Calculated properties

formula	case	method	remark	result
amorphous SiO2 with 4.1 OH per 100 Å² of surface	reaction [CHO2]* + Ru(EtCp)2 → EtCp* + [CHO2]Ru(EtCp) (Ru(EtCp)2 = bis(ethylcyclopentadienyl)ruthenium) at a full inhibitor layer of HCOOH (bound by HCOOH + OH* → CHO2* + H2O; 4.1 per nm²), 1.45 nm² cell, gas at 10 Pa	transition-state theory on r²SCAN+rVV10	not checked against measurements; from a constrained structure, not a true saddle; one patch of a glass that a learned potential made; the slab has a lower form; with estimated vibrations	Arrhenius activation energy referenced to the adsorbed state at 250 °C 3.51 eV; log10(A / s⁻¹) for the reaction from the adsorbed state at 250 °C 11.1; log10 of the rate constant from the adsorbed state in s⁻¹ at 250 °C -22.7; base-10 logarithm of the reverse rate coefficient in s⁻¹ at 250 °C 1.0; log10 of the reaction probability at 250 °C -33.7
amorphous Si3N4 with 4.3 NH2 and 4.3 NH per 100 Å² of surface	reaction N-H* + Ru(EtCp)2 → N-Ru(EtCp)* + EtCpH (Ru(EtCp)2 = bis(ethylcyclopentadienyl)ruthenium) at a full inhibitor layer of pivalic acid (bound by tBuCOOH + NH2* → C5H9O2* + NH3; 3.4 per nm²), less one molecule per cell,, 1.16 nm² cell, gas at 10 Pa	transition-state theory on optB88-vdW//r²SCAN+rVV10	not checked against measurements; a higher saddle may lie on the way; its edge-sharing tetrahedra may be unusually reactive; one patch of a glass that a learned potential made; the slab has a lower form; with estimated vibrations	Arrhenius activation energy referenced to the adsorbed state at 250 °C 3.97 eV; log10 of the rate constant from the adsorbed state in s⁻¹ at 250 °C -25.4; base-10 logarithm of the reverse rate coefficient in s⁻¹ at 250 °C 8.3; log10 of the reaction probability at 250 °C -34.0